Calculated properties

r²SCAN+rVV10 predicts that Sn_In (site 1 of 5) in In₅GaAs₄Sb₂ (space group Pmm2, no. 25) (on 1 of 10 sublattice sites) (remark: doubtful) has a substitution energy of 1.0 eV.

PET-OMat-S (machine-learned potential) predicts that Mn_Ga (q = 0) in Mn₄ZnGaC₂ (space group P6̄m2, no. 187) (32-atom cell, μ_i = μ_i(pure element)) has a formation energy of 0.9 eV.

HSEsol+SOC predicts that CaIrZn₂ (space group Cmcm, no. 63) has a calculated band gap of 0.0 eV.

HSE06 predicts that Ag₂Ga₃Sn₃ (space group C222, no. 21) (remark: doubtful: it relaxed to a cell whose proportions differ from the given one's by over 8%) has a calculated band gap of 0.0 eV.

HSE12 gives V₂MoMn (space group Pmma, no. 51) a calculated band gap of 0.0 eV.

r²SCAN gives Au2Cu13 (space group P-1) a lattice constant a of 5.759 Å, a lattice constant b of 5.820 Å, a lattice constant c of 6.358 Å, a density of 10.94 g/cm³, a mean distance to the nearest neighbour of 2.512 Å and a shortest distance between two atoms of 2.484 Å.

HISS predicts that a (110) film of InSb (approximately 8 Å thick, with As on the outermost Sb sites) (remark: doubtful: this k-mesh is coarse for a metal) has a work function of 5.0 eV.

PET-OMat-S (machine-learned potential) predicts that YCuSe2 (space group P2/m) has a shear modulus (Hill average) of 27.85 GPa, a Young's modulus (Hill average) of 71.00 GPa, a Poisson's ratio (Hill average) of 0.275, a longitudinal speed of sound in a polycrystal of 4.027 km/s, a transverse speed of sound in a polycrystal of 2.244 km/s and an elastic Debye temperature of 260.4 K.